DFT results

Crystal & Symmetry & Case & Method & Remark & Result \\
\hline
gaseous iPrOH⁺ & - & doublet, cation of: isopropanol & ωB97X-D3(BJ) & - & least positive CH$_{3}$ fragment charge (Hirshfeld) 0.19 e; maximum Hirshfeld group charge q$_{max}$(CH$_{3}$) 0.34 e; Hirshfeld partial charge on the CH unit 0.24 e; Hirshfeld partial charge on the OH unit 0.24 e; lowest Hirshfeld group spin population ρ$_{s}$(CH$_{3}$) 0.06; maximum Hirshfeld α − β electron population of any one CH$_{3}$ group 0.39 \\
the aqueous cleavage of the Si-C bond of Si(OH)2F-CH2SiH3 (a cluster model of SiC or SiCO) by acid hydrolysis with H3O⁺ & - & 3 further explicit waters, etchant at 1 mol/L, direct path with no adduct & LC-ωPBE-D3(BJ)/SMD//B3LYP-D4 & this method missed its lab check; probably too high, as the hydronium must stay beside the bond & largest free energy barrier at 25 °C measured from the reactants or any preceding minimum 176.9 kJ mol⁻¹; log10 of the Eyring rate constant per bond (s⁻¹) at 25 °C and 1 M etchant -18.2 \\
the gas-phase dissociation MoO(Me-amd)⁺ → Mo(Me-amd) + O⁺ & - & Me-amd: N,N'-dimethylacetamidinato & ωB97M-V//ωB97X-D3(BJ) & not checked against measurements & E$_{diss}$ at 0 K 14.63 eV \\
the gas-phase dissociative electron attachment e⁻ + ZrCl4(C2H4) → ZrCl3(C2H4) + Cl⁻ & - & - & ωB97M-V//ωB97X-D3(BJ) & not checked against measurements & thermochemical threshold at 0 K 0.45 eV \\
free-standing monolayer antimonene (buckled honeycomb) & - & - & HSE06 & such values missed their lab check & valence band maximum vs. vacuum -5.24 eV \\
Ge(001)-2x1 with a chemisorbed H layer & - & band of the symmetric Ge-H stretch of GeH2 bonded to two Ge (2 modes per cell) at the reacting site before the step H* + H* → H2(g) (with both atoms from the first of two neighbouring top atoms that aren't dimerised (GeH-H and GeH-H); each site atom also has an outer H), 2.6 nm² per periodic cell & r2SCAN+rVV10 & - & average bond length for the stretching mode 1.540 Å; Cartesian spring constant between the bonded atoms along the internuclear axis 14.9 eV/Å² \\
bare Cu(111) & - & butylamine adsorbed, 0.88 nm² cell, gas at 10 Pa & transition-state theory on rev-vdW-DF2//r2SCAN+rVV10 & this method missed its lab check on desorption & log10 of the fractional coverage of physisorbed or chemisorbed intact molecules in equilibrium with the gas at 250 °C, not counting reactions -4.3 \\
amorphous multicomponent oxide with In, Ga and Zn cations in a mole ratio of 1:1:4 & - & O atom (bonded to 1 In, 1 Ga and 2 Zn at 1.81 to 2.44 Å), quenched, defect-free, sample ID 3 & r2SCAN with semicore states & such values missed their lab check; a learned potential made the glass & C_Q(¹⁷O) 3.76 MHz \\
fragmentation of surface-bound Ti(CH$_{2}$)(CH$_{3}$) into surface-bound Ti(CH$_{3}$) and CH$_{2}$ on the Si-terminated (021) plane of C49-type TiSi$_{2}$ (a shortest, b longest) & - & - & r2SCAN+rVV10//rev-vdW-DF2 & this method puts whole depositions too far uphill & ΔE$_{r}$ (each adsorbed species calculated separately) 0.05 eV \\
B19 IrMo & - & - & PBEsol + Boltzmann transport & the same calculation in r2SCAN missed its lab check & EMFP at 295 K, ∥ a (ρλ product / phonon-limited resistivity) 6.55 nm; electron mean free path λ along b at 295 K, from the ρλ product and the phonon-limited resistivity 6.21 nm; EMFP at 295 K, ∥ c (ρλ product / phonon-limited resistivity) 8.05 nm; current-weighted electron MFP along a at 295 K 7.95 nm; current-weighted electron mean free path along the b axis at 295 K 7.38 nm; current-weighted average electronic mean free path in the c direction at 295 K 8.72 nm \\
clean ruthenium (0001) surface & - & reaction Ru(chd)(CO)3 → C9H7O3Ru* + H* (by C-H scission; Ru(chd)(CO)3 = tricarbonyl(1,3-cyclohexadiene)ruthenium) at a full inhibitor layer of bis(dimethylamino)dimethylsilane (bound by SiMe2(NMe2)2 → SiC6H17N2* + ½ H2; 1.9 per nm²), in-plane cell area 1.57 nm² & r2SCAN+rVV10 & an unconfirmed saddle; the inhibitors move aside, over an unknown barrier & q$_{Bader}$ of the reacting C atom at the transition state -0.10 e; q$_{Bader}$ of the reacting H atom at the transition state -0.07 e \\
gas-phase reaction CoCp(CO)2 + Si(NH2)4 → Co(NHSi(NH2)3)(CO)2 + CpH & - & second reactant: a molecular model of an amino group; surface modeled: silicon nitride & transition-state theory with Eckart tunneling on ωB97M-V//ωB97X-D3(BJ) & not checked against measurements; another of the model's groups binds in the highest saddle, which may lie too low; needs a change of spin, so may be far slower & decadic logarithm of the limiting high-pressure reaction probability per collision for the S = 1 pathway at 100 °C -22.1; decadic logarithm of the limiting high-pressure reaction probability per collision for the S = 1 pathway at 200 °C -18.5; decadic logarithm of the limiting high-pressure reaction probability per collision for the S = 1 pathway at 300 °C -16.1; decadic logarithm of the limiting high-pressure reaction probability per collision for the S = 1 pathway at 400 °C -14.4 \\
wurtzite ZnO & P63mc & Na on Zn's site next to a vacancy of O, charge -1, atom: Zn with 3 O at 2.01 to 2.03 Å and 2 Zn at 2.72 to 2.73 Å, 1.7 Å from the defect & HSE06 ΔSCF on r2SCAN geometries & such values missed their lab check, which had only other elements & Zn 2p BE shift vs. pristine crystal -0.11 eV \\
amorphous HfO$_{2}$ with 6.7×10¹⁴ OH/cm² & - & reaction C5HF6O2* + H* → Hhfac at a full inhibitor layer of hexafluoroacetylacetone (enol) (bound by Hhfac + OH* → C5HO2F6* + H2O; 2.5 per nm²), in-plane cell area 1.19 nm² & transition-state theory on r2SCAN+rVV10 & this method missed its lab check on layers' densities and losses; one patch of a glass that a learned potential made & log10 of the desorption rate constant of the gaseous product in s⁻¹ at 250 °C 13.0 \\
the gas-phase dissociative electron attachment e⁻ + Si(nPr)(OMe)2 → Si(nPr)(OMe) + OCH3⁻ & - & - & r2SCAN-D4//ωB97X-D3(BJ) & not checked against measurements & thermochemical threshold at 0 K 2.05 eV \\
aqueous cleavage of the Si-N bond of Si(OPO(OH)2)(OH)2-NHSiH3 (a cluster model of nitride in phosphoric acid) by HF2⁻ & - & 3 added explicit waters, c(etchant) = 1 mol/L, along the associative path & B3LYP-D4/C-PCM & this method missed its lab check; ωB97M-V's Si-N barriers are far below those from measured etch rates & free energy difference at 25 °C between the two points that fix the ωB97M-V barrier (upper minus lower) 24.5 kJ mol⁻¹ \\
extra F atom at the dangling bond of a C atom bound to three Si atoms near the interface of SiO$_{2}$ on the (0001) and (000-1) faces of 4H-SiC & - & distance from interface 2 0.9 Å, within 4H-SiC, (000$\bar{1}$) C-face in contact with SiO$_{2}$ & HSE06 & one site in one model; the site was built around H, so may be tight; a lower structure may be missing; not checked against measurements & reaction energy ΔE for passivation with F$_{2}$ molecules as the atom reservoir (ΔE < 0 if exothermic, E$_{F}$ at midgap in 4H-SiC) -2.80 eV; passivation reaction energy (negative if exothermic) from HF, releasing 1/2 H2 (Fermi level at mid-gap of 4H-SiC) 0.10 eV \\
Ir & Fm$\bar{3}$m & constant hydrostatic P = 8 GPa, tension ∥ [100], other σ$_{ij}$ relaxed, σ and ε referenced to the state under P alone & RPBE & past the first instability in r2SCAN & σ$_{true}$ (tension, ε = 27.5%) 51.1 GPa; σ$_{true}$ (tension, ε = 30%) 50.6 GPa; σ$_{true}$ (tension, ε = 32.5%) 49.6 GPa \\
methylated silica glass (SiCOH) with three Si atoms for every two methyl groups (simulation cell Si$_{27}$C$_{18}$O$_{45}$H$_{54}$) & - & one triplet O2 molecule, lowest-energy site in one cell, centered 2.36 Å from the nearest atom of the pristine glass, shortest contact O–H 2.52 Å & r2SCAN+rVV10 & not checked against measurements; the glass is a bond-switching model; the search can miss sites where the gas takes an electron or reacts & binding energy of the dissolved species in the host (free gas as zero, negative if bound) -0.22 eV; zero-point energy (ZPE) contribution to the energy of solution 0.03 eV \\
SiON wet-etch step in which H$_{3}$PO$_{4}$ cleaves the Si-O bond of the model cluster Si(NH$_{2}$)(OH)$_{2}$-OSiH$_{3}$ in water & - & 3 added explicit waters, c(etchant) = 1 mol/L, along the associative path & LC-ωPBE-D3(BJ)/SMD//B3LYP-D4 & this method missed its lab check; the change with temperature is unreliable; probably overstates the barrier, as another protonated group would leave first & log10 of the Eyring rate constant per bond (s⁻¹) at 80 °C and 1 M etchant 2.7; log10 of the Eyring rate constant per bond (s⁻¹) at 160 °C and 1 M etchant 4.6 \\
gaseous BCl3(thf)⁻ & - & doublet, rearranged, anion of: trichloro(tetrahydrofuran)boron & ωB97X-D3(BJ) & - & energy of zero-point vibrations 3.304 eV \\
a regular Si-Si bond with added O near the interface of SiO2 on Si(001) (model 3) & - & 1.6 Å into the Si from interface 1 & r²SCAN & one site in one model; shallow levels aren't counted & q for all E$_{F}$ within the Si band gap 0.00 e \\
amorphous Ta$_{40}$W$_{35}$Si$_{25}$ with one Ta atom replaced by Rh & - & average over sites & r²SCAN & not checked against measurements; a learned potential made the glass; only 2 sites gave a value; sites were chosen for an easy hop of the host's atom & vacancy binding energy, E$_{b}$, with a neighbouring Ta vacancy (positive if attractive) -0.04 eV; E$_{m}$ into a neighbouring V_Ta 0.84 eV; Q − Q$_{self}$ for the vacancy hop, with Ta as the self-diffusing atom (barrier difference less binding) -0.06 eV \\
*CH$_{3}$C → *CH$_{2}$C + *H on CoSi$_{2}$(111) (Si-terminated) & - & - & harmonic transition-state theory on RPBE//rev-vdW-DF2 & - & log10(k$_{f}$/s⁻¹) at 200 °C 3.0; log10(k$_{f}$/s⁻¹) at 300 °C 4.6; log10(k$_{f}$/s⁻¹) at 400 °C 5.8; lg(k$_{rev}$/s⁻¹) at 300 °C, site-normalised, unit coverages 4.7 \\